{"compound": "ordered Zr0.5Ti0.5Si(010)", "space_group": "Pmc2_1", "system": "10.3 Å thin film", "method": "LDA", "WF [eV]": 3.63}